First-principles data

Formula & Space group & System & Functional & Remark & Formation energy [eV] & expt. \\
\hline
ordered W$_{0.5}$Mo$_{0.5}$Se$_{1.75}$Te$_{0.25}$ & Pm & neutral V$_{Mo}$ defect (next to 5 Se and 1 Te), 24-atom cell, from the pure elements & rev-vdW-DF2 & - & 4.80 & - \\
Nb$_2$W$_3$Mo$_2$ & R3m & neutral V$_{W}$ defect (next to 4 Mo, 4 Nb and 6 W), 28-atom cell, from the pure elements & r2SCAN & doubtful: it includes the strain energy of another functional's geometry & 3.49 & - \\
Hf$_4$CN$_2$ & I4/mmm & neutral V$_{Hf}$ defect (5-fold site), 35-atom cell, from the pure elements & LDA & - & 4.66 & - \\
LiNbF$_6$ & R$\bar{3}$ & neutral V$_{Li}$ defect, 32-atom cell, from the pure elements & SevenNet-l3i5 (machine-learned potential) & doubtful & 6.88 & - \\
AlBNP & P3m1 & neutral V$_{B}$ defect, 36-atom cell, from the pure elements & LDA & doubtful: it includes the strain energy of another functional's geometry & 3.44 & - \\
Al4SiO8 & C2/m & neutral Al interstitial, 26-atom cell, from the pure elements & PBEsol & - & 3.19 & - \\
WCo3 & Pm-3m & neutral B interstitial, 32-atom cell, from the pure elements & SevenNet-l3i5 (machine-learned potential) & - & 0.19 & - \\
Ca2NF & R-3m & neutral N vacancy, 28-atom cell, from the pure elements & SevenNet-0 (machine-learned potential) & - & 2.86 & - \\
CuHf2Sb3 & P-4m2 & neutral Hf vacancy, 24-atom cell, from the pure elements & MACE-MPA-0 (machine-learned potential) & - & 2.31 & - \\
CuRh$_2$S$_4$ & I4$_1$/amd & neutral V$_{S}$ defect, 28-atom cell, from the pure elements & PET-OMAD-S (machine-learned potential) & - & 1.93 & - \\
Pt$_2$AgZn & Pmmm & neutral V$_{Pt}$ defect, under +1% of biaxial strain in the (100) plane ({100} on the underlying tetragonal axes), 32-atom cell, from the pure elements & PBE & doubtful: it includes the strain energy of another functional's geometry & 1.24 & - \\
HfTi2Si3C6 & P31m & neutral Si vacancy, 36-atom cell, from the pure elements & r²SCAN+rVV10 & doubtful: it includes the strain energy of another functional's geometry & 7.39 & - \\
Ge$_2$SiN$_4$ & I$\bar{4}$2d & neutral V$_{Si}$ defect, 28-atom cell, from the pure elements & LDA & doubtful: it includes the strain energy of another functional's geometry & 11.33 & - \\
NiAl$_2$ & P$\bar{3}$m1 & neutral V$_{Al}$ defect, 27-atom cell, Ni-rich & PET-OMat-S (machine-learned potential) & - & 1.23 & - \\
ordered SnSe$_{0.5}$S$_{1.5}$ & P$\bar{3}$m1 & neutral Se$_{Sn}$ defect (next to 4 S and 2 Se), 36-atom cell, from the pure elements & optB88-vdW & doubtful: it includes the strain energy of another functional's geometry & 1.89 & - \\
B2 MgTl & Pm$\bar{3}$m & neutral V$_{Mg}$ defect, 32-atom cell, Tl-rich & PET-MAD-S 1.6 (machine-learned potential) & - & 0.08 & - \\
KAuF$_4$ & I4/mcm & neutral V$_{F}$ defect, 24-atom cell, from the pure elements & SevenNet-l3i5 (machine-learned potential) & - & 2.68 & - \\
In2Ga2P3As & Pmm2 & neutral As-on-P antisite (site 2 of 2), 32-atom cell, from the pure elements & PBEsol & - & 0.14 & - \\
ordered In$_{0.6}$Ga$_{0.4}$P$_{0.6}$Sb$_{0.4}$ & Cm & neutral In$_{Ga}$ defect (site 1 of 2), 30-atom cell, from the pure elements & rSCAN & doubtful: it includes the strain energy of another functional's geometry & -0.23 & - \\
TaWS3Te & P3m1 & neutral W vacancy, 24-atom cell, from the pure elements & r²SCAN+rVV10 & doubtful: it includes the strain energy of another functional's geometry & 3.20 & - \\
TaVC & P3m1 & neutral Va$_{C}$ defect, 27-atom cell, from the pure elements & PBE & - & 2.70 & - \\
GaSe & - & neutral V$_{Se}$ defect (site 2 of 3) in a sheet, 36-atom cell, Ga-rich & PBE & doubtful: it includes the strain energy of another functional's geometry & 1.24 & - \\
hexagonal-diamond Ge & P6$_3$/mmc & neutral V$_{Ge}$ defect, 48-atom cell, from the pure elements & r2SCAN & doubtful: it includes the strain energy of another functional's geometry & 2.77 & Ge (diamond cubic, Fd-3m): vacancy formation energy 2 eV (approximate, charged vacancies, quenching) \\
ordered Sn$_{0.25}$Ge$_{0.5}$Si$_{0.25}$O$_2$ & C2/m & neutral Si$_{Ge}$ defect, 36-atom cell, from the pure elements & PBE & doubtful: it includes the strain energy of another functional's geometry & -3.25 & - \\
Hg$_3$Zn$_3$Se$_3$Te$_2$S & P31m & neutral V$_{Se}$ defect, 36-atom cell, from the pure elements & MACE-MPA-0 (machine-learned potential) & - & 1.29 & - \\
ordered GaAs$_{0.75}$P$_{0.25}$ & P$\bar{4}$3m & neutral V$_{P}$ defect, 32-atom cell, from the pure elements & PBE+D3 & doubtful: it includes the strain energy of another functional's geometry & 3.58 & - \\
ordered Si$_{0.5}$Ge$_{0.25}$Sn$_{0.25}$ & P3m1 & neutral Si$_{Ge}$ defect, 36-atom cell, from the pure elements & MACE-MPA-0 (machine-learned potential) & - & 0.02 & - \\
WMoGeSi3 & P4mm & neutral Ge-on-Mo antisite, 24-atom cell, from the pure elements & PET-OMat-S (machine-learned potential) & - & 5.26 & - \\
ordered Cd$_{0.5}$Hg$_{0.5}$S$_{0.5}$Se$_{0.5}$ & R3m & neutral V$_{Hg}$ defect, 28-atom cell, from the pure elements & PBE & - & 2.47 & - \\
Si5C3Ge2 & Cm & neutral Ge-on-Si antisite (site 1 of 5), 30-atom cell, from the pure elements & r2SCAN & - & 0.58 & - \\
InHF2 & P4/mmm & neutral H interstitial, 32-atom cell, from the pure elements & PBE & - & 2.33 & - \\
Hf2S2SeTe & P3m1 & neutral Li interstitial, 24-atom cell, from the pure elements & LDA & doubtful: it includes the strain energy of another functional's geometry & -1.50 & - \\